Simulation summary

SiO$_{2}$ (amorphous, 4.1 surface OH per nm²), B atom (in BCl2; bonded to 2 Cl, and to O of the surface) of the adsorbed product of the step O-H* + BCl3 → O-BCl2* + HCl, adsorbed at a surface density of 0.69 × 10¹⁴ per cm²
functional: r²SCAN ΔSCF on r²SCAN+rVV10 geometries
remark: not checked against measurements; one small patch, and a learned potential made the glass; the surface is metastable, as it has a lower form; the product may have lower forms
B 1s binding energy shift relative to B bonded to 3 Cl in gas-phase BCl$_{3}$: -0.58 eV
B 1s CLS in the initial-state approximation, relative to B bonded to 3 Cl in an isolated BCl$_{3}$ molecule: -0.12 eV
final-state contribution to the B 1s core-level shift relative to B bonded to 3 Cl in gas-phase BCl$_{3}$: -0.46 eV

BN (F-43m), vacancy of B next to a vacancy of N, charge -2, atom: B with 3 N at 1.55 Å, 1.5 Å from the defect
functional: r²SCAN ΔSCF
remark: such values missed their lab check, which had only other elements
binding-energy shift of the B 1s photoemission peak from its position in the defect-free material: -1.65 eV
initial-state contribution to the B 1s core-level shift relative to the perfect crystal: -0.73 eV
core-hole screening component of the boron 1s XPS chemical shift vs. the defect-free crystal: -0.92 eV

4H-silicon carbide, N$_\text{C}$–B$_\text{C}$ complex, 4H polytype, charge 0, on the C site with 4 Si at 1.89 Å and the C site with 4 Si at 1.88 to 1.90 Å, atom: B with 4 Si at 1.89 to 1.93 Å, part of the defect
functional: PBEsol ΔSCF on r²SCAN geometries
remark: such values missed their lab check, which had only other elements
B 1s XPS chemical shift vs. B on the Si site (q = -1): -3.17 eV

unpassivated silicon (100) in the p(2×2) tilted-dimer structure, B atom (bonded to 3 C, and to Si of the surface) of intact adsorbed BMe3, adsorbed at a surface density of 0.85 × 10¹⁴ per cm²
functional: HSE06 ΔSCF on r²SCAN+rVV10 geometries
remark: not checked against measurements; at best metastable, as a reacted form is lower
core-level B 1s binding-energy shift (relative to B bonded to 3 C in gaseous BMe3): -3.98 eV